1. gas-phase dissociation Ni(vtms)(CO)2 → Ni(vtms)(CO) + CO, vtms: vinyltrimethylsilane: B2GP-PLYP-D3(BJ)//ωB97X-D3(BJ) (remark: not checked against measurements) BDE at 0 K 1.75 eV
2. loss of SiH$_{3}$ from Bi(SiH$_{3}$)$_{3}$ to give Bi(SiH$_{3}$)$_{2}$ in the gas phase: PBE0-D3(BJ)//ωB97X-D3(BJ) (remark: not checked against measurements) BDE at 0 K 2.29 eV
3. splitting of a free HfClBr$_{2}$ molecule into neutral HfClBr and Br fragments: r²SCAN-D4//ωB97X-D3(BJ) (remark: not checked against measurements) BDE at 0 K 4.74 eV
4. the gas-phase dissociation MgH(NMe2) → MgH + NMe2: B2GP-PLYP-D3(BJ)//ωB97X-D3(BJ) (remark: not checked against measurements) BDE at 0 K 2.93 eV
5. splitting of a free GeH$_{3}$(OH) molecule into neutral GeH$_{2}$(OH) and H fragments: r²SCAN-D4//ωB97X-D3(BJ) (remark: not checked against measurements) BDE at 0 K 3.37 eV
6. gas-phase dissociation AlH(NEtMe) → Al(NEtMe) + H: B2GP-PLYP-D3(BJ)//ωB97X-D3(BJ) (remark: not checked against measurements) BDE at 0 K 1.73 eV
7. gas-phase dissociation BBr3(SMe2) → BBr3 + Me2S: CCSD(T)//ωB97X-D3(BJ) (remark: not checked against measurements) BDE at 0 K 0.84 eV
8. gas-phase dissociation c-C5HF7 → C5HF6 (SMILES F[C]1C(F)=CC(F)(F)C1(F)F) + F, parent molecule: 1,3,3,4,4,5,5-heptafluorocyclopentene: r²SCAN-D4//ωB97X-D3(BJ) (remark: not checked against measurements) BDE at 0 K 4.28 eV
9. gas-phase dissociation SiH2(vinyl) → SiH2 + C2H3: r²SCAN-D4//ωB97X-D3(BJ) (remark: not checked against measurements) BDE at 0 K 3.37 eV
10. gas-phase dissociation C2HF3 → CF2=CH + F, parent molecule: trifluoroethylene: PBE0-D3(BJ)//ωB97X-D3(BJ) (remark: not checked against measurements) BDE at 0 K 5.07 eV
11. loss of SH from BBr$_{2}$(SH) to give BBr$_{2}$ in the gas phase: PBE0-D3(BJ)//ωB97X-D3(BJ) (remark: not checked against measurements) BDE at 0 K 4.40 eV
12. reaction TeO(g) → Te(g) + O(g): PBE0-D3(BJ)//ωB97X-D3(BJ) (remark: not checked against measurements) BDE at 0 K 3.68 eV
13. the gas-phase dissociation Me2SO → CH3SO + CH3, parent molecule: dimethyl sulfoxide: ωB97M-V//ωB97X-D3(BJ) (remark: not checked against measurements) BDE at 0 K 2.23 eV
14. the gas-phase dissociation V(O)H3 → VH3 + O: B2GP-PLYP-D3(BJ)//ωB97X-D3(BJ) (remark: not checked against measurements) BDE at 0 K 6.83 eV
15. gas-phase dissociation Ge(CH2Ph)Cl3 → GeCl3 + CH2Ph: ωB97M-V//ωB97X-D3(BJ) (remark: not checked against measurements) BDE at 0 K 2.85 eV
16. splitting of a free AsO$_{2}$H molecule into neutral As(O)H and O fragments: r²SCAN-D4//ωB97X-D3(BJ) (remark: not checked against measurements) BDE at 0 K 3.77 eV
17. the gas-phase dissociation MnMe(CO)4 → Mn(CO)4 + CH3: B2GP-PLYP-D3(BJ)//ωB97X-D3(BJ) (remark: not checked against measurements; a ground state's spin is unsure; spin-contaminated) BDE at 0 K 2.54 eV
18. loss of C$_{6}$H$_{6}$ from W(C$_{6}$H$_{6}$)(CO)$_{3}$ to give W(CO)$_{3}$ in the gas phase: PBE0-D3(BJ)//ωB97X-D3(BJ) (remark: not checked against measurements) BDE at 0 K 3.30 eV
19. the gas-phase dissociation NbO(OMe)3 → NbO(OMe)2 + OCH3: r²SCAN-D4//ωB97X-D3(BJ) (remark: not checked against measurements) BDE at 0 K 4.48 eV
20. loss of OH from HfO(OH) to give HfO in the gas phase: r²SCAN-D4//ωB97X-D3(BJ) (remark: not checked against measurements) BDE at 0 K 5.15 eV
21. gas-phase dissociation SiMe3(NH2) → SiMe3 + NH2: PBE0-D3(BJ)//ωB97X-D3(BJ) (remark: not checked against measurements) BDE at 0 K 4.44 eV
22. gas-phase dissociation Si(iPr)Cl2 → Si(iPr)Cl + Cl: B2GP-PLYP-D3(BJ)//ωB97X-D3(BJ) (remark: not checked against measurements) BDE at 0 K 3.43 eV
23. gas-phase dissociation Ni(CO)3(SMe2) → Ni(CO)3 + Me2S: r²SCAN-D4//ωB97X-D3(BJ) (remark: not checked against measurements) BDE at 0 K 1.03 eV
24. splitting of a free ScBr$_{2}$(NH$_{2}$) molecule into neutral ScBr(NH$_{2}$) and Br fragments: B2GP-PLYP-D3(BJ)//ωB97X-D3(BJ) (remark: not checked against measurements) BDE at 0 K 4.75 eV
25. loss of CO from Cu(CO)$_{2}$ to give Cu(CO) in the gas phase: CCSD(T)//ωB97X-D3(BJ) (remark: not checked against measurements) BDE at 0 K 1.19 eV
26. gas-phase dissociation Hthd → (CH3)2CC(OH)CHC(O)C(CH3)3 + CH3, parent molecule: 2,2,6,6-tetramethyl-3,5-heptanedione (enol): PBE0-D3(BJ)//ωB97X-D3(BJ) (remark: not checked against measurements) BDE at 0 K 2.96 eV
27. the gas-phase dissociation WEtCl5 → WEtCl4 + Cl: B2GP-PLYP-D3(BJ)//ωB97X-D3(BJ) (remark: not checked against measurements) BDE at 0 K 2.11 eV
28. splitting of a free ZrF$_{3}$(OH) molecule into neutral ZrF$_{2}$(OH) and F fragments: CCSD(T)//ωB97X-D3(BJ) (remark: not checked against measurements) BDE at 0 K 6.74 eV
29. gas-phase dissociation Ir(hfac)(cod) → Ir(hfac) + cod, cod: 1,5-cyclooctadiene, hfac: hexafluoroacetylacetonato: ωB97M-V//ωB97X-D3(BJ) (remark: not checked against measurements) BDE at 0 K 5.10 eV
30. the gas-phase dissociation GeMe3(vinyl) → GeMe3 + C2H3: PBE0-D3(BJ)//ωB97X-D3(BJ) (remark: not checked against measurements) BDE at 0 K 3.66 eV
31. gas-phase dissociation B(CH2SiMe3)Cl2 → BCl2 + CH2SiMe3: r²SCAN-D4//ωB97X-D3(BJ) (remark: not checked against measurements) BDE at 0 K 4.30 eV
32. gas-phase dissociation GeMe3 → GeMe2 + CH3: PBE0-D3(BJ)//ωB97X-D3(BJ) (remark: not checked against measurements; a structure keeps a stray imaginary mode) BDE at 0 K 2.12 eV